First-principles data

We ran r2SCAN+rVV10 on orthorhombic Cs6SF4 (Cmcm) and found that its closest Cs–F contact distance is 2.88 Å and its closest Cs–S contact distance is 3.30 Å.
We ran r2SCAN on Li2NdPmSe4 (P2/m) and found that its effective mass of holes normal to the (100) plane is 0.34 mₑ, its m*_h,b is 1.9 mₑ and its hole effective mass along c is 1.9 mₑ.
We ran r2SCAN+rVV10 shifted to the HSE06 gap on monoclinic RbAgBiBr6 (C2) and found that its long-wavelength limit of the optical refractive index n_∞ is 2.12, its clamped-ion dielectric permittivity ε(∞) is 4.50, its RI at 589 nm is 2.35, its long-wavelength refractive-index anisotropy is 0.241, its birefringence (λ = 589 nm) is 0.670 and its photon energy at which the direct absorption coefficient reaches 1 μm⁻¹ is 1.29 eV.
We ran r2SCAN on tetragonal ordered In0.1875Ga0.75Al0.0625 (P4/mmm) and found that its Fermi-level DOS projected onto In 5s orbitals (per eV per In atom) is 0.096, its Fermi-level DOS projected onto In 5p orbitals (per eV per In atom) is 0.28, its Fermi-level DOS projected onto Ga 4s orbitals (per eV per Ga atom) is 0.11, its Fermi-level DOS projected onto Ga 4p orbitals (per eV per Ga atom) is 0.28 and its Fermi-level DOS projected onto Al 3p orbitals (per eV per Al atom) is 0.17.
We ran r2SCAN on cubic La2Y2Pt3 (I2_13) and found that its closest La–Pt contact distance is 2.85 Å and its closest Y–Pt contact distance is 2.92 Å.
We ran r2SCAN on L12 ScPt3 and found that its electronic density of states N(E_F) with SO coupling is 0.73 per eV per atom and its atomisation energy per atom including spin-orbit effects is 5.95 eV atom⁻¹.
We ran r2SCAN on MAB phase Mo2AlB2 and found that its unscreened free-carrier plasma energy ħω_p is 4.95 eV, its lowest bare plasma energy over all polarisations is 2.85 eV, its lowest plasmon frequency is 23.15 eV, its solar absorptance α_s (opaque) is 48 %, its visible light transmission (VLT) through a 10 nm film is 26 % and its spectral width of the hyperbolic regime is 0.45 eV.
When orthorhombic Pd4AuGa (Cmmm) is calculated with r2SCAN, the number of electrons in occupied 4p states per Ga atom is 2.0 and the mean energy of the filled gallium 4p states measured from the Fermi level is -4.14 eV.
We ran r2SCAN on orthorhombic Zr4CO (Pnc2) and found that its avg. Bader vol. (Zr) is 18.2 Å^3, its avg. Bader vol. (C) is 15.0 Å^3 and its avg. Bader vol. (O) is 10.8 Å^3.
When Hf(SO4)2 (Pnma) is calculated with r2SCAN, the shear modulus G is 45.3 GPa, the Young modulus is 116 GPa, the Poisson's ratio (μ) is 0.28, the D_calc is 4.82 g/cc, the hydrostatic bulk modulus is 87.2 GPa and the universal anisotropic index is 0.18.
When tetragonal MoAgZn2 (P4/mmm) is calculated with r2SCAN, the wavelength of the reflectance dip is 580 nm and the dip reflectivity R_dip is 54 %.
When monoclinic La3Au3Zn (C2/m) is calculated with r2SCAN, the ΔH_f is -0.79 eV atom⁻¹.
When triclinic C24H20Cd2Cl2N12O2 (P-1) is calculated with r2SCAN+rVV10, the electron effective mass at 2° from the a axis is 1.4 mₑ and the electron effective mass m_e* (10° off the b-axis) is 16 mₑ.
We ran r2SCAN+rVV10 on monoclinic Y6ZnTe5 (C2/m) and found that its imaginary part of the dielectric constant due to interband transitions at 3 eV is 5.0 and its imaginary part of the dielectric constant due to interband transitions at 5 eV is 8.0.
When LiIO3 (Pna21) is calculated with r2SCAN shifted to the HSE06 gap, the photon energy at which the direct absorption coefficient reaches 1 μm⁻¹ is 5.33 eV, the calculated blueshift of the absorption onset from the bandgap is 0.05 eV, the photon energy at which the direct absorption coefficient reaches 10 μm⁻¹ is 5.52 eV, the direct-transition absorption coefficient α(589 nm) is 0.00 per μm and the ideal solar cell efficiency for a 0.5 μm thick absorber with direct absorption only is 0.0 %.
When tetragonal La3Mn2N6 (I4/mmm) is calculated with r2SCAN, the second-order elastic constant C11 is 247 GPa, the second-order elastic constant C12 is 160 GPa, the second-order elastic constant C13 is 87.5 GPa, the second-order elastic constant C33 is 281 GPa, the second-order elastic constant C44 is 74.5 GPa and the second-order elastic constant C66 is 115 GPa.
When monoclinic Tl2CrS3 (C2/c) is calculated with HSE06, the calculated smallest direct gap is 0.79 eV and the calculated band-gap energy (incl. SOC) is 0.68 eV.
We ran r2SCAN+rVV10 on monoclinic CsTlTe (C2/m) and found that its closest Tl–Te contact distance is 3.15 Å and its closest Cs–Te contact distance is 3.77 Å.
When CmSeI (Pmmn) is calculated with r2SCAN+rVV10, the m*_h,b is 0.30 mₑ, the effective mass of holes in the a direction is 1.3 mₑ and the hole effective mass along c is 3.3 mₑ.
When monoclinic Ca5CdO6 (C2/m) is calculated with r2SCAN, the electron band mass is 0.44 mₑ.
When orthorhombic silver aluminium oxide (Pna2_1) is calculated with GW (G0W0@r2SCAN), the quasiparticle renormalization factor Z at the VBM is 0.76 and the quasiparticle renormalization factor Z at the CBM is 0.82.
We ran r2SCAN shifted to the HSE06 gap on monoclinic Ca2N2S (C2/c) and found that its calculated blueshift of the absorption onset from the bandgap is 0.11 eV, its photon energy at which the direct absorption coefficient reaches 10 μm⁻¹ is 2.01 eV and its ideal solar cell efficiency for a 0.5 μm thick absorber with direct absorption only is 24.3 %.
When Cr2Pd3Pt3 (Pmmm) is calculated with r2SCAN, the average partial charge on chromium by Bader partitioning is 1.12 e, the average partial charge on palladium by Bader partitioning is -0.20 e and the average partial charge on platinum by Bader partitioning is -0.55 e.
We ran r2SCAN on monoclinic Sr2ScNpS6 (P2_1/c) and found that its absolute value of the spin moment μ_S at the Np site (SOC included) is 2.14 μ_B.